Calculated properties

dissociation of adsorbed Ni(CH2CHCH2)2 into adsorbed Ni(CH2CHCH2) and CH2CHCH2 on the Ni/Si-terminated NiSi(111) surface bearing 2.6 N(CH3)2 per nm², surface cell area 1.16 nm² by r2SCAN+rVV10//rev-vdW-DF2 (remark: the same calculation in rev-vdW-DF2 missed its lab check on clean surfaces' barriers; the layer rearranges into a higher form than its reference, and a lower one may exist; no saddle was found on the path; it binds differently on the clean surface) => change in peak energy of the proposed reaction pathway from the clean surface, both referenced to the gas phase 1.41 eV